Computed values

RuCl2(CO)2 on N-precovered Ru(0001) (5.9 N/nm²), supercell area of 1.02 nm² / rev-vdW-DF2 / shortest adsorbate-surface Ru-Ru bond length 2.74 angstrom / shortest Cl–Ru bond length between adsorbate and surface 2.42 angstrom / max. Ru-C bond length (adsorbate) 1.90 angstrom / carbon–oxygen bond length in the adsorbate 1.15 angstrom / ruthenium–chlorine bond length in the adsorbate 2.43 angstrom
baddeleyite-type HfO2, O self-interstitial, charge -1, spin 1/2, about C1 symmetry, nucleus: O with 3 Hf at 2.05 to 2.10 Å, 4.44 Å from the atom with the most spin / hybrid DFT (HSE06) (remark: this charge is never the stable one) / integrated p spin density inside the atomic PAW sphere 0.014 electrons